Calculated properties

Formula & Symmetry & System & Theory & Remark & Result \\
\hline
copper antimony disulphide (CuSbS2) & R3m, rhombohedral & with the lattice vectors of CuSbSe2 & DFT (LDA) & - & D(E) averaged from about 0.2 eV below to about 0.2 eV above E_F 0.381 states/eV per atom; average Fermi velocity 3.459 10⁵ m/s \\
HfTi7Si8 & Cm & -0.8% uniaxial strain along [010] & DFT (r2SCAN) & - & D(E) averaged from about 0.4 eV below to about 0.4 eV above E_F 0.363 states/eV per atom; ΔE vs. the undeformed cell 0.783 meV per atom; σ_uniaxial (tensile > 0) -1.807 GPa \\
GaCu2Ag3Ni2 & Pmmm, orthorhombic & (001) plane strained biaxially by -3% & PET-OMat-S (machine-learned potential) & - & ΔE vs. the undeformed cell 8.240 meV per atom; mean in-plane stress (negative in compression) -3.440 GPa \\
Zn5MgO6 & P3m1, trigonal & +2% strain along [1-100], no Poisson relaxation & DFT (PBEsol) & doubtful & σ_uniaxial (tensile > 0) 3.999 GPa \\